{"formula": "bare tetragonal SrTiO3(001), SrO-ended", "case": "ordered monolayer of the amine C4H11N (R-NH2 → RNH2*, R = butyl), molecules packed at 3.3 per nm², 1 to a cell", "xc": "optB88-vdW on rev-vdW-DF2 geometries", "remark": "not checked against measurements", "average reaction energy per adsorbate (uncoated surface and gas as reference, negative = favourable) [eV]": -1.23}
{"formula": "clean nickel (111) surface", "case": "ordered monolayer of the phosphonic acid C11H25O3P (R-PO(OH)2 → RPO3H* + ½ H2, R = undecyl), molecules packed at 3.85 per nm², 1 to a cell", "xc": "r²SCAN+rVV10 on rev-vdW-DF2 geometries", "remark": "not checked against measurements", "average reaction energy per adsorbate (uncoated surface and gas as reference, negative = favourable) [eV]": -2.65, "substrate work function before coating [eV]": 5.00}
{"formula": "bare TiN(100) surface", "case": "ordered monolayer of the phosphonic acid C11H23O3P (R-PO(OH)2 → RPO3H* + ½ H2, R = undec-10-enyl), molecules packed at 4.48 per nm², 2 to a cell", "xc": "r²SCAN+rVV10 on rev-vdW-DF2 geometries", "remark": "not checked against measurements", "average reaction energy per adsorbate (uncoated surface and gas as reference, negative = favourable) [eV]": -4.19, "substrate work function before coating [eV]": 2.78}
{"formula": "clean silver (111) surface", "case": "ordered monolayer of the phosphonic acid C11H25O4P (R-PO(OH)2 → RPO3H* + ½ H2, R = 11-hydroxyundecyl), molecules packed at 3.47 per nm², 1 to a cell", "xc": "BEEF-vdW on rev-vdW-DF2 geometries", "remark": "not checked against measurements", "average reaction energy per adsorbate (uncoated surface and gas as reference, negative = favourable) [eV]": -1.48, "substrate work function before coating [eV]": 4.68}
{"formula": "clean platinum (111) surface", "case": "ordered monolayer of the sulfonic acid C8H18O3S (R-SO3H → RSO3* + ½ H2, R = octyl), molecules packed at 4.28 per nm², 2 to a cell", "xc": "BEEF-vdW on rev-vdW-DF2 geometries", "remark": "not checked against measurements; includes a rearrangement of the surface", "average reaction energy per adsorbate (uncoated surface and gas as reference, negative = favourable) [eV]": -0.60}
{"formula": "4H-SiC(0001), with one OH on each top Si atom", "case": "ordered monolayer of the aminosilane C15H33NSi (O-H* + R-SiMe2(NMe2) → O-SiMe2R* + HNMe2, R = undec-10-enyl), 2.04 molecules per nm², 1 per cell", "xc": "BEEF-vdW on rev-vdW-DF2 geometries", "remark": "not checked against measurements; on the hexagonally stacked one of this polytype's two terraces; the reference surface relaxed to a lower form", "average reaction energy per adsorbate (uncoated surface and gas as reference, negative = favourable) [eV]": -0.64}
{"formula": "pristine (110) surface of rutile TiO2", "case": "ordered monolayer of the carboxylic acid C7HF5O2 (R-COOH → RCOO* + H*, R = pentafluorophenyl, H* on a surface anion), molecules packed at 2.61 per nm², 1 to a cell", "xc": "optB88-vdW on rev-vdW-DF2 geometries", "remark": "not checked against measurements; sensitive to the slab's thickness", "average reaction energy per adsorbate (uncoated surface and gas as reference, negative = favourable) [eV]": -2.31}
{"formula": "bare GaN(10-10) surface", "case": "ordered monolayer of the phosphonic acid C11H25O4P (R-PO(OH)2 → RPO3H* + H*, R = 11-hydroxyundecyl, H* on a surface anion), molecules packed at 3.04 per nm², 1 to a cell", "xc": "rev-vdW-DF2", "remark": "not checked against measurements; protons moved, so the layer isn't quite the equation's product", "average reaction energy per adsorbate (uncoated surface and gas as reference, negative = favourable) [eV]": -6.02, "energy change per unit area on reaction of the gas with the uncoated surface (negative if energy is released) [eV/nm²]": -18.3}
{"formula": "clean iridium (111) surface", "case": "ordered monolayer of the thiol C12H10S (R-SH → RS* + ½ H2, R = biphenyl-4-yl), molecules packed at 4.49 per nm², 2 to a cell", "xc": "optB88-vdW on rev-vdW-DF2 geometries", "remark": "not checked against measurements; a thicker slab probably binds a little more strongly", "average reaction energy per adsorbate (uncoated surface and gas as reference, negative = favourable) [eV]": -2.23}
{"formula": "hydroxylated α-Al2O3(0001), with 15.3 bridging OH per nm²", "case": "ordered monolayer of the aminosilane C15H35NOSi (O-H* + R-SiMe2(NMe2) → O-SiMe2R* + HNMe2, R = 11-hydroxyundecyl), 2.04 molecules per nm², 2 per cell", "xc": "optB88-vdW on rev-vdW-DF2 geometries", "remark": "not checked against measurements", "average reaction energy per adsorbate (uncoated surface and gas as reference, negative = favourable) [eV]": -1.62}
{"formula": "clean copper (110) surface", "case": "ordered monolayer of the amine C4H11N (R-NH2 → RNH2*, R = butyl), molecules packed at 4.46 per nm², 2 to a cell", "xc": "BEEF-vdW on rev-vdW-DF2 geometries", "remark": "not checked against measurements; a thicker slab binds a little more weakly", "average reaction energy per adsorbate (uncoated surface and gas as reference, negative = favourable) [eV]": -0.70}
{"formula": "bare Rh(111)", "case": "ordered monolayer of the thiol C2H6S (R-SH → RS* + ½ H2, R = ethyl), 4.6 molecules per nm², 2 per cell", "xc": "BEEF-vdW on rev-vdW-DF2 geometries", "remark": "not checked against measurements", "average reaction energy per adsorbate (uncoated surface and gas as reference, negative = favourable) [eV]": -1.56, "substrate work function before coating [eV]": 5.36}